{"formula": "Zr5Rh4Zn", "sg": "P4/mmm", "xc": "DFT (r2SCAN)", "mean atomic volume [Å^3/atom]": 17.8}